Zr(NEtMe)4 adsorbed on Si0.5Ge0.5(100)-(2×1), with one H on each dimer atom, coverage 0.41 per nm², intact / r2SCAN+rVV10 (remark: one random arrangement of the alloy) / shortest nonbonded distance from adsorbate Zr to surface H 3.40 Å
Zr(NMe2)4 adsorbed on Ge(100)-(2×1), with one H on each dimer atom, coverage 0.78 per nm², intact / r2SCAN+rVV10 / shortest nonbonded distance from adsorbate Zr to surface H 3.08 Å / largest change in Zr-N bond length on adsorption 0.012 Å
Zr(NEtMe)4 adsorbed on α-cristobalite SiO2(101) with 2.4 OSiMe3 and 2.4 OH per nm², coverage 0.61 per nm², intact / r2SCAN+rVV10 (remark: one of several forms of this termination) / shortest nonbonded distance from adsorbate Zr to surface H 3.52 Å